Relaxed structures from a DFT study of these cases, among others:
- the reaction Ga(C2H5)2* + F* + C2H6(g) → Ga(C2H5)3* + HF(g) at the added Ga atom (originally bonded to 6 F) on GaF3(01-12) with one added GaF3 unit
- the reaction Ga(C2H5)3* → Ga(C2H5)3(g) at the added Ga atom (originally bonded to 6 F) on GaF3(01-12) with one added GaF3 unit
- the reaction Ga* + 3 F* → GaF3(g) at the added Ga atom (originally bonded to 6 F) on GaF3(01-12) with one added GaF3 unit
- the reaction Ga* + 3 F* + 3 C2H6(g) → Ga(C2H5)3(g) + 3 HF(g) at the added Ga atom (originally bonded to 6 F) on GaF3(01-12) with one added GaF3 unit
- the etch reaction GaF3(s) + 3 C2H6(g) → Ga(C2H5)3(g) + 3 HF(g) of bulk GaF3 (R-3c)
- gaseous Ga(C2H5)3
- the reaction Ga(C2H5)2* + F* + Zn(C2H5)2(g) → Ga(C2H5)3* + ZnF(C2H5)(g) at the added Ga atom (originally bonded to 6 F) on GaF3(01-12) with one added GaF3 unit
- the reaction Ga* + 3 F* + 3 Zn(C2H5)2(g) → Ga(C2H5)3(g) + 3 ZnF(C2H5)(g) at the added Ga atom (originally bonded to 6 F) on GaF3(01-12) with one added GaF3 unit

They can include metastable forms and reference structures, such as a clean host or a free molecule. Learned potentials proposed many of the starting structures, and made any amorphous part.

A slab (C6F144Ga49H15), relaxed in r2SCAN+rVV10 with the first 56 atoms held:
214
Lattice="14.2072 0 0 0.9766 14.1736 0 0 0 32.5" pbc="T T F"
F 6.819 0.623 6
F 13.922 0.623 6
F 3.511 4.167 6.001
F 10.614 4.166 6
F 7.306 7.71 6
F 14.411 7.71 6.001
F 3.999 11.253 6.001
F 11.103 11.253 6
F 2.131 0.551 7.268
F 9.235 0.551 7.268
F 4.355 1.89 7.332
F 11.459 1.89 7.331
F 5.927 4.095 7.269
F 13.031 4.095 7.268
F 1.047 5.433 7.332
F 8.151 5.433 7.331
F 2.62 7.638 7.269
F 9.723 7.638 7.268
F 4.843 8.977 7.332
F 11.947 8.977 7.331
F 6.415 11.182 7.269
F 13.519 11.181 7.269
F 1.536 12.52 7.332
F 8.639 12.52 7.331
Ga 0.254 0.226 7.605
Ga 7.357 0.226 7.605
Ga 4.05 3.77 7.606
Ga 11.153 3.77 7.605
Ga 0.742 7.313 7.606
Ga 7.846 7.313 7.605
Ga 4.538 10.857 7.606
Ga 11.642 10.857 7.605
Ga 3.792 0.278 8.02
Ga 10.896 0.278 8.02
Ga 0.484 3.821 8.02
Ga 7.588 3.821 8.02
Ga 4.28 7.365 8.02
Ga 11.384 7.365 8.02
Ga 0.973 10.908 8.02
Ga 8.076 10.908 8.02
F 7.137 2.047 8.249
F 14.241 2.047 8.249
F 2.252 3.317 8.225
F 9.355 3.317 8.225
F 3.829 5.591 8.25
F 10.933 5.591 8.249
F 6.048 6.86 8.226
F 13.151 6.86 8.225
F 7.626 9.134 8.249
F 14.729 9.134 8.25
F 2.74 10.403 8.226
F 9.844 10.403 8.225
F 4.318 12.678 8.249
F 11.421 12.678 8.249
F 6.536 13.947 8.225
F 13.639 13.947 8.225
F 4.569 3.448 9.467
F 11.676 3.439 9.459
F 1.272 6.977 9.457
F 8.362 6.988 9.463
F 5.074 10.53 9.455
F 12.118 10.583 9.536
F 1.761 14.075 9.461
F 8.853 14.083 9.467
F 3.414 0.886 9.707
F 10.52 0.859 9.715
F 7.206 4.422 9.709
F 14.317 4.422 9.71
F 3.905 7.969 9.709
F 11.005 7.957 9.708
F 7.732 11.518 9.713
F 14.809 11.532 9.698
F 12.876 0.877 10.845
F 11.912 5.772 10.849
F 13.365 7.955 10.846
F 1.532 9.318 10.833
F 2.965 11.524 10.819
F 5.762 0.898 10.853
F 1.011 2.242 10.876
F 8.108 2.249 10.875
F 2.458 4.429 10.861
F 9.557 4.432 10.852
F 4.804 5.791 10.877
F 6.254 7.975 10.859
F 8.602 9.331 10.869
F 5.299 12.883 10.865
F 10.08 11.535 10.988
F 12.406 12.858 10.967
Ga 0.465 0.462 11.208
Ga 7.567 0.47 11.22
Ga 4.262 4.014 11.216
Ga 11.362 4.007 11.207
Ga 0.96 7.556 11.199
Ga 8.064 7.558 11.214
Ga 4.76 11.103 11.199
Ga 1.225 11.095 11.438
Ga 11.879 11.084 11.385
Ga 4.025 0.48 11.474
Ga 11.125 0.468 11.483
Ga 0.713 4.016 11.478
Ga 7.817 4.021 11.478
Ga 11.618 7.542 11.469
Ga 4.514 7.567 11.475
Ga 8.317 11.11 11.484
F 2.218 0.059 11.826
F 9.309 0.07 11.843
F 3.731 2.307 11.844
F 10.828 2.305 11.818
F 6.006 3.605 11.833
F 13.113 3.599 11.829
F 0.434 5.847 11.839
F 7.518 5.847 11.834
F 2.706 7.145 11.828
F 9.802 7.122 11.821
F 4.223 9.397 11.836
F 13.669 10.619 11.815
F 6.496 10.688 11.812
F 0.946 12.92 11.848
F 7.995 12.943 11.837
F 11.315 9.342 11.86
F 0.1 1.103 12.981
F 7.171 1.122 12.982
F 10.987 4.641 12.976
F 3.887 4.654 12.989
F 0.596 8.207 12.966
F 7.68 8.182 12.985
F 4.383 11.748 12.971
F 4.551 0.138 13.238
F 11.702 0.207 13.22
F 1.252 3.67 13.237
F 8.343 3.683 13.239
F 12.153 7.125 13.208
F 5.04 7.226 13.239
F 1.848 10.735 13.168
F 8.793 10.744 13.231
F 11.685 11.587 13.196
F 2.466 1.048 14.441
F 9.55 1.12 14.425
F 1.571 5.982 14.449
F 12.482 9.41 14.387
F 6.763 11.684 14.426
F 14.011 11.71 14.446
F 4.838 2.448 14.5
F 11.974 2.461 14.467
F 6.258 4.578 14.467
F 13.382 4.581 14.454
F 8.625 5.986 14.483
F 2.958 8.128 14.455
F 10.055 8.087 14.467
F 5.351 9.531 14.482
F 9.108 13.1 14.483
Ga 1.16 7.778 14.643
Ga 4.983 11.334 14.644
F 2.087 13.089 14.554
Ga 0.664 0.725 14.669
Ga 7.766 0.717 14.663
Ga 11.569 4.246 14.662
Ga 4.459 4.25 14.675
Ga 8.25 7.789 14.677
Ga 11.88 7.759 15.038
Ga 1.513 11.3 14.973
Ga 4.265 0.68 15.091
Ga 11.347 0.702 15.064
Ga 0.968 4.239 15.087
Ga 8.067 4.224 15.099
Ga 4.762 7.768 15.092
Ga 12.177 11.215 15.091
Ga 8.561 11.311 15.085
F 10.314 10.792 15.292
F 3.332 10.86 15.342
F 11.786 13.126 15.312
F 6.114 0.271 15.378
F 13.247 0.252 15.382
F 7.589 2.384 15.447
F 2.82 3.797 15.382
F 9.923 3.797 15.367
F 4.294 5.925 15.442
F 11.424 5.907 15.429
F 6.599 7.32 15.38
F 13.759 7.303 15.368
F 8.047 9.445 15.441
F 1.017 9.481 15.41
F 4.793 12.992 15.432
F 0.515 2.39 15.452
F 3.863 1.196 16.708
F 11.067 1.31 16.684
F 0.641 4.818 16.701
F 7.717 4.781 16.713
F 11.568 8.234 16.697
F 4.368 8.339 16.698
F 8.152 11.862 16.695
F 1.379 11.8 16.75
C 12.692 11.048 17.006
H 13.263 10.11 17.063
H 13.311 11.95 17.091
H 13.867 8.111 17.719
H 2.05 9.15 17.74
H 10.906 11.968 17.822
H 10.898 10.205 17.868
H 13.722 0.004 17.976
C 11.525 11.086 17.988
H 13.029 13.745 18.315
Ga 14.818 11.062 18.444
H 0.831 7.146 18.606
C 14.528 8.112 18.586
C 1.334 9.258 18.56
C 14.01 13.889 18.771
H 11.861 11.117 19.03
H 12.943 0.568 19.446
H 13.886 8.16 19.468
H 1.932 9.255 19.477
C 14.494 12.65 19.517
H 1.245 12.843 20.012
H 13.798 12.37 20.312

A slab (C6F144Ga49H15), relaxed in r2SCAN+rVV10 with the first 56 atoms held:
214
Lattice="14.2072 0 0 0.9766 14.1736 0 0 0 32.5" pbc="T T F"
F 6.819 0.623 6
F 13.922 0.623 6
F 3.511 4.167 6.001
F 10.614 4.166 6
F 7.306 7.71 6
F 14.411 7.71 6.001
F 3.999 11.253 6.001
F 11.103 11.253 6
F 2.131 0.551 7.268
F 9.235 0.551 7.268
F 4.355 1.89 7.332
F 11.459 1.89 7.331
F 5.927 4.095 7.269
F 13.031 4.095 7.268
F 1.047 5.433 7.332
F 8.151 5.433 7.331
F 2.62 7.638 7.269
F 9.723 7.638 7.268
F 4.843 8.977 7.332
F 11.947 8.977 7.331
F 6.415 11.182 7.269
F 13.519 11.181 7.269
F 1.536 12.52 7.332
F 8.639 12.52 7.331
Ga 0.254 0.226 7.605
Ga 7.357 0.226 7.605
Ga 4.05 3.77 7.606
Ga 11.153 3.77 7.605
Ga 0.742 7.313 7.606
Ga 7.846 7.313 7.605
Ga 4.538 10.857 7.606
Ga 11.642 10.857 7.605
Ga 3.792 0.278 8.02
Ga 10.896 0.278 8.02
Ga 0.484 3.821 8.02
Ga 7.588 3.821 8.02
Ga 4.28 7.365 8.02
Ga 11.384 7.365 8.02
Ga 0.973 10.908 8.02
Ga 8.076 10.908 8.02
F 7.137 2.047 8.249
F 14.241 2.047 8.249
F 2.252 3.317 8.225
F 9.355 3.317 8.225
F 3.829 5.591 8.25
F 10.933 5.591 8.249
F 6.048 6.86 8.226
F 13.151 6.86 8.225
F 7.626 9.134 8.249
F 14.729 9.134 8.25
F 2.74 10.403 8.226
F 9.844 10.403 8.225
F 4.318 12.678 8.249
F 11.421 12.678 8.249
F 6.536 13.947 8.225
F 13.639 13.947 8.225
F 4.573 3.447 9.464
F 11.674 3.449 9.466
F 1.263 6.987 9.464
F 8.366 6.991 9.466
F 5.061 10.531 9.466
F 12.162 10.533 9.465
F 1.732 14.097 9.493
F 8.859 14.076 9.464
F 3.426 0.878 9.71
F 10.535 0.882 9.711
F 7.215 4.423 9.71
F 14.316 4.417 9.71
F 3.908 7.964 9.712
F 11.012 7.966 9.71
F 7.706 11.507 9.712
F 14.799 11.512 9.704
F 5.775 0.886 10.856
F 12.884 0.893 10.913
F 1.014 2.236 10.91
F 8.119 2.243 10.871
F 2.462 4.429 10.851
F 9.563 4.433 10.857
F 4.809 5.786 10.877
F 11.913 5.789 10.873
F 6.257 7.972 10.864
F 13.361 7.977 10.861
F 1.501 9.323 10.855
F 8.607 9.329 10.876
F 2.954 11.509 10.856
F 10.055 11.516 10.864
F 5.313 12.864 10.872
F 12.403 12.872 10.872
Ga 7.577 0.466 11.216
Ga 4.263 4.007 11.217
Ga 11.367 4.012 11.219
Ga 0.957 7.552 11.217
Ga 8.062 7.553 11.219
Ga 4.758 11.095 11.22
Ga 11.86 11.098 11.217
Ga 0.479 0.46 11.282
Ga 4.034 0.467 11.477
Ga 11.133 0.475 11.481
Ga 0.717 4.015 11.475
Ga 7.822 4.016 11.479
Ga 4.514 7.557 11.482
Ga 11.618 7.56 11.48
Ga 1.207 11.095 11.458
Ga 8.312 11.102 11.482
F 2.242 0.02 11.82
F 9.322 0.05 11.821
F 3.738 2.295 11.838
F 10.828 2.305 11.838
F 6.014 3.595 11.824
F 13.114 3.601 11.83
F 0.421 5.848 11.831
F 7.528 5.844 11.84
F 2.705 7.143 11.832
F 9.81 7.139 11.828
F 4.223 9.386 11.842
F 11.323 9.389 11.839
F 6.505 10.677 11.83
F 13.606 10.675 11.824
F 0.909 12.907 11.844
F 8.02 12.93 11.84
F 7.214 1.102 12.985
F 3.901 4.646 12.984
F 10.994 4.655 12.984
F 0.594 8.195 12.989
F 7.696 8.188 12.99
F 4.392 11.723 12.995
F 11.498 11.73 12.99
F 0.183 1.031 13.075
F 4.586 0.116 13.227
F 11.649 0.124 13.233
F 1.275 3.708 13.22
F 8.359 3.675 13.235
F 5.047 7.223 13.242
F 12.158 7.222 13.236
F 1.747 10.709 13.206
F 8.85 10.761 13.238
F 2.515 1.031 14.449
F 13.369 4.606 14.434
F 2.044 13.018 14.411
F 9.583 1.028 14.454
F 4.872 2.437 14.452
F 11.953 2.448 14.466
F 6.274 4.566 14.456
F 1.556 5.998 14.462
F 8.656 5.98 14.477
F 2.966 8.124 14.478
F 10.07 8.111 14.453
F 5.347 9.524 14.504
F 12.448 9.527 14.473
F 13.871 11.638 14.485
F 6.764 11.656 14.452
F 9.154 13.063 14.477
Ga 7.786 0.688 14.674
Ga 4.471 4.227 14.673
Ga 11.576 4.243 14.67
Ga 1.166 7.79 14.679
Ga 8.27 7.777 14.679
Ga 4.967 11.324 14.688
Ga 12.055 11.321 14.683
Ga 0.727 0.656 14.839
Ga 1.479 11.295 15.029
Ga 4.297 0.677 15.078
Ga 11.383 0.679 15.085
Ga 0.966 4.236 15.068
Ga 8.075 4.215 15.095
Ga 4.772 7.75 15.105
Ga 11.87 7.762 15.094
Ga 8.564 11.303 15.097
F 13.202 0.194 15.33
F 0.446 2.424 15.345
F 6.145 0.221 15.356
F 7.619 2.362 15.431
F 2.824 3.772 15.362
F 9.931 3.788 15.368
F 4.307 5.9 15.43
F 11.412 5.915 15.436
F 6.628 7.318 15.37
F 13.732 7.343 15.375
F 1.007 9.475 15.446
F 8.107 9.452 15.435
F 3.31 10.865 15.364
F 10.414 10.859 15.376
F 4.795 12.999 15.446
F 11.891 12.992 15.434
H 1.379 0.062 16.522
F 11.049 1.241 16.699
F 4.017 1.253 16.699
F 0.637 4.798 16.684
F 7.722 4.775 16.703
F 4.429 8.281 16.723
F 11.523 8.332 16.7
F 1.143 11.914 16.661
F 8.201 11.866 16.703
H 1.659 1.59 17.395
C 1.143 0.635 17.477
H 0.064 0.789 17.526
H 13.287 13.068 17.921
H 2.766 9.769 18.017
H 4.085 10.918 18.053
H 3.734 13.891 18.54
C 3.2 10.58 18.608
C 2.644 13.917 18.591
Ga 1.905 12.061 18.73
C 13.354 13.008 19.011
H 13.888 10.908 19.165
H 12.335 12.884 19.387
H 13.703 13.984 19.358
H 1.409 0.251 19.528
C 14.29 11.883 19.46
H 4.32 9.195 19.879
C 3.632 10.039 19.975
H 2.774 9.693 20.556
H 4.138 10.803 20.571
H 14.347 11.858 20.554

A slab (C6F144Ga49H15), relaxed in r2SCAN+rVV10 with the first 56 atoms held:
214
Lattice="14.2072 0 0 0.9766 14.1736 0 0 0 32.5" pbc="T T F"
F 6.819 0.623 6
F 13.922 0.623 6
F 3.511 4.167 6.001
F 10.614 4.166 6
F 7.306 7.71 6
F 14.411 7.71 6.001
F 3.999 11.253 6.001
F 11.103 11.253 6
F 2.131 0.551 7.268
F 9.235 0.551 7.268
F 4.355 1.89 7.332
F 11.459 1.89 7.331
F 5.927 4.095 7.269
F 13.031 4.095 7.268
F 1.047 5.433 7.332
F 8.151 5.433 7.331
F 2.62 7.638 7.269
F 9.723 7.638 7.268
F 4.843 8.977 7.332
F 11.947 8.977 7.331
F 6.415 11.182 7.269
F 13.519 11.181 7.269
F 1.536 12.52 7.332
F 8.639 12.52 7.331
Ga 0.254 0.226 7.605
Ga 7.357 0.226 7.605
Ga 4.05 3.77 7.606
Ga 11.153 3.77 7.605
Ga 0.742 7.313 7.606
Ga 7.846 7.313 7.605
Ga 4.538 10.857 7.606
Ga 11.642 10.857 7.605
Ga 3.792 0.278 8.02
Ga 10.896 0.278 8.02
Ga 0.484 3.821 8.02
Ga 7.588 3.821 8.02
Ga 4.28 7.365 8.02
Ga 11.384 7.365 8.02
Ga 0.973 10.908 8.02
Ga 8.076 10.908 8.02
F 7.137 2.047 8.249
F 14.241 2.047 8.249
F 2.252 3.317 8.225
F 9.355 3.317 8.225
F 3.829 5.591 8.25
F 10.933 5.591 8.249
F 6.048 6.86 8.226
F 13.151 6.86 8.225
F 7.626 9.134 8.249
F 14.729 9.134 8.25
F 2.74 10.403 8.226
F 9.844 10.403 8.225
F 4.318 12.678 8.249
F 11.421 12.678 8.249
F 6.536 13.947 8.225
F 13.639 13.947 8.225
F 4.573 3.447 9.466
F 11.68 3.441 9.458
F 1.265 6.986 9.464
F 8.364 6.988 9.462
F 5.067 10.534 9.463
F 12.141 10.555 9.493
F 1.76 14.076 9.462
F 8.854 14.077 9.466
F 3.42 0.883 9.71
F 10.517 0.873 9.709
F 7.208 4.421 9.709
F 14.321 4.422 9.711
F 11.023 7.942 9.721
F 3.904 7.967 9.71
F 7.715 11.514 9.712
F 14.82 11.513 9.709
F 12.876 0.881 10.845
F 9.561 4.426 10.848
F 6.253 7.971 10.848
F 5.768 0.891 10.858
F 1.018 2.24 10.87
F 8.113 2.244 10.872
F 2.465 4.429 10.86
F 4.809 5.788 10.876
F 11.919 5.777 10.88
F 13.36 7.957 10.876
F 1.521 9.321 10.863
F 8.603 9.331 10.874
F 2.962 11.52 10.851
F 10.064 11.526 10.917
F 5.303 12.878 10.871
F 12.402 12.863 10.905
Ga 0.469 0.463 11.212
Ga 7.573 0.467 11.216
Ga 4.267 4.012 11.217
Ga 11.369 4.005 11.204
Ga 0.958 7.553 11.214
Ga 8.06 7.555 11.211
Ga 4.76 11.101 11.213
Ga 11.869 11.084 11.286
Ga 4.027 0.476 11.478
Ga 11.131 0.466 11.47
Ga 0.721 4.012 11.478
Ga 7.822 4.019 11.475
Ga 11.619 7.544 11.514
Ga 4.514 7.563 11.476
Ga 1.22 11.096 11.476
Ga 8.315 11.107 11.48
F 2.22 0.057 11.829
F 9.317 0.058 11.832
F 3.736 2.304 11.843
F 10.835 2.298 11.823
F 6.012 3.601 11.834
F 13.119 3.587 11.821
F 0.436 5.839 11.843
F 7.521 5.844 11.835
F 2.708 7.14 11.831
F 9.797 7.123 11.821
F 4.228 9.392 11.842
F 11.311 9.365 11.841
F 13.636 10.644 11.81
F 6.503 10.689 11.827
F 0.928 12.928 11.838
F 8.009 12.937 11.843
F 0.106 1.11 12.98
F 7.192 1.112 12.984
F 10.986 4.629 12.969
F 3.906 4.653 12.992
F 0.594 8.195 12.982
F 7.653 8.188 12.975
F 4.403 11.745 12.985
F 11.578 11.664 13.073
F 4.565 0.138 13.238
F 11.694 0.162 13.213
F 1.283 3.665 13.227
F 8.343 3.672 13.235
F 5.045 7.221 13.239
F 1.802 10.755 13.217
F 8.815 10.759 13.24
F 12.134 7.18 13.272
F 9.572 1.061 14.431
F 13.402 4.55 14.403
F 10.027 8.122 14.376
F 12.459 9.472 14.391
F 13.943 11.709 14.358
F 2.482 1.045 14.455
F 4.853 2.446 14.486
F 11.993 2.427 14.455
F 6.277 4.567 14.507
F 1.56 5.984 14.467
F 8.641 5.976 14.472
F 2.963 8.117 14.468
F 5.345 9.529 14.482
F 6.762 11.659 14.509
F 2.071 13.087 14.478
F 9.121 13.083 14.498
Ga 11.593 4.213 14.639
Ga 0.677 0.704 14.667
Ga 7.778 0.709 14.666
Ga 4.469 4.245 14.68
Ga 1.157 7.787 14.667
Ga 8.253 7.783 14.654
Ga 4.956 11.33 14.675
Ga 12.17 11.277 14.83
Ga 4.276 0.681 15.092
Ga 11.38 0.681 15.061
Ga 0.973 4.228 15.076
Ga 8.095 4.215 15.097
Ga 4.763 7.769 15.092
Ga 1.458 11.328 15.064
Ga 8.577 11.304 15.091
Ga 11.838 7.792 15.158
F 9.939 3.746 15.336
F 10.395 10.853 15.329
F 11.854 13.061 15.335
F 13.248 0.245 15.374
F 6.133 0.258 15.377
F 0.525 2.375 15.437
F 2.827 3.797 15.385
F 11.452 5.833 15.44
F 4.309 5.919 15.443
F 6.616 7.326 15.374
F 13.763 7.335 15.42
F 1.011 9.476 15.426
F 3.318 10.876 15.371
F 4.797 13.006 15.437
F 7.615 2.373 15.452
F 8.098 9.448 15.451
F 12.739 10.924 16.581
F 3.925 1.229 16.71
F 11.047 1.25 16.681
F 0.6 4.783 16.691
F 7.808 4.777 16.726
F 4.417 8.325 16.71
F 8.279 11.819 16.74
F 1.185 11.875 16.708
H 9.277 7.37 16.967
C 11.302 8.222 17.002
H 10.981 9.265 16.956
C 10.182 7.366 17.588
H 12.211 8.131 17.609
H 10.471 6.323 17.699
H 11.101 13.163 17.667
H 14.649 9.369 17.988
H 10.055 10.95 18.338
Ga 12.512 10.531 18.453
H 9.865 7.739 18.565
C 10.881 12.916 18.705
C 14.18 9.667 18.929
C 10.85 11.401 18.938
H 9.907 13.348 18.943
H 1.165 11.476 19.153
H 11.628 13.418 19.322
H 13.952 8.756 19.489
C 0.899 10.591 19.729
H 1.827 10.071 19.976
H 10.635 11.166 19.983
H 14.652 10.912 20.669
